the gas-phase dissociation GeHF2Cl → GeHFCl + F; B2GP-PLYP-D3(BJ)//ωB97X-D3(BJ) (remark: not checked against measurements); bond dissociation energy at 0 K: 5.38 eV
dissociation of gaseous AlCl into Al and Cl atoms; CCSD(T)//ωB97X-D3(BJ) (remark: not checked against measurements); bond dissociation energy at 0 K: 5.17 eV
dissociation of gaseous CoI into Co and I atoms; B2GP-PLYP-D3(BJ)//ωB97X-D3(BJ) (remark: not checked against measurements; includes a large, rough spin-orbit shift); bond dissociation energy at 0 K: 2.84 eV
dissociation of gaseous Ir(OAc)2 into Ir(OAc) and OAc; B2GP-PLYP-D3(BJ)//ωB97X-D3(BJ) (remark: not checked against measurements; a ground state's spin is unsure); bond dissociation energy at 0 K: 5.09 eV
dissociation of gaseous CuF into Cu and F atoms; ωB97M-V//ωB97X-D3(BJ) (remark: not checked against measurements); bond dissociation energy at 0 K: 4.21 eV
removal of one hydrogen atom from an isolated SiH3 molecule to leave SiH2; B2GP-PLYP-D3(BJ)//ωB97X-D3(BJ) (remark: not checked against measurements); bond dissociation energy at 0 K: 2.95 eV
gas-phase dissociation GaMe(NMe2) → GaMe + NMe2; B2GP-PLYP-D3(BJ)//ωB97X-D3(BJ) (remark: not checked against measurements); bond dissociation energy at 0 K: 1.63 eV
removal of one bromine atom from an isolated MgClBr molecule to leave MgCl; CCSD(T)//ωB97X-D3(BJ) (remark: not checked against measurements); bond dissociation energy at 0 K: 4.11 eV
gas-phase dissociation SnCl3(OEt) → SnCl2(OEt) + Cl; PBE0-D3(BJ)//ωB97X-D3(BJ) (remark: not checked against measurements); bond dissociation energy at 0 K: 3.51 eV
removal of one oxygen atom from an isolated ZrOF molecule to leave ZrF; PBE0-D3(BJ)//ωB97X-D3(BJ) (remark: not checked against measurements; a ground state's spin is unsure); bond dissociation energy at 0 K: 7.75 eV
reaction CF3CF=CH2(g) → CH2CFCF2(g) + F(g), parent molecule: 2,3,3,3-tetrafluoropropene; r²SCAN-D4//ωB97X-D3(BJ) (remark: not checked against measurements); bond dissociation energy at 0 K: 4.76 eV
removal of one fluorine atom from an isolated MgF2 molecule to leave MgF; CCSD(T)//ωB97X-D3(BJ) (remark: not checked against measurements); bond dissociation energy at 0 K: 6.05 eV
the gas-phase dissociation AlCl3(NHMe2) → AlCl3 + HNMe2; ωB97M-V//ωB97X-D3(BJ) (remark: not checked against measurements); bond dissociation energy at 0 K: 1.86 eV
removal of one iodine atom from an isolated HfI3 molecule to leave HfI2; CCSD(T)//ωB97X-D3(BJ) (remark: not checked against measurements; includes a large, rough spin-orbit shift); bond dissociation energy at 0 K: 3.61 eV
gas-phase dissociation MePO3H2 → PO(OH)2 + CH3, parent molecule: methylphosphonic acid; CCSD(T)//ωB97X-D3(BJ) (remark: not checked against measurements); bond dissociation energy at 0 K: 3.99 eV
removal of one fluorine atom from an isolated SeOF2 molecule to leave SeOF; ωB97M-V//ωB97X-D3(BJ) (remark: not checked against measurements); bond dissociation energy at 0 K: 3.68 eV